Calculated properties

DD-PBE0 on HSE06 geometries predicts that Os on Al's site in wurtzite AlN [P63mc] (charge 0, spin 1/2, about Cs symmetry, nucleus: Al with 4 N at 1.86 to 1.89 Å, 3.12 Å from the atom with the most spin, mean of 2 alike) (remark: the isotropic part lacks core polarization) has a ²⁷Al Fermi contact coupling A_iso of -8.39 MHz and a b(²⁷Al) = (A_∥ − A_iso)/2 of 0.97 MHz.
r²SCAN on HSE06 geometries predicts that a nearest-neighbor Zr_Al–Si_Al pair in sapphire (Al2O3) (charge +1, spin 1/2, about C1 symmetry, nucleus: Al with 6 O at 1.84 to 1.98 Å, 3.57 Å from the atom with the most spin) (remark: this charge is never the stable one; the isotropic part lacks core polarization) has a ²⁷Al Fermi contact coupling A_iso of 10.0 MHz and a b(²⁷Al) = (A_∥ − A_iso)/2 of 0.76 MHz.